Calculated properties

ordered Cd0.5Hg0.5S0.25Te0.75 (R3m), (11-20) surface, 4.5 Å film by HSEsol → electron affinity 3.57 eV
GaCu2PtSc4 (R-3m), (10-10) surface, 6.6 Å film by r2SCAN → mean distance to the nearest neighbour 2.690 Å, distance between the film's outermost nuclei 5.330 Å, shortest distance between two atoms 2.528 Å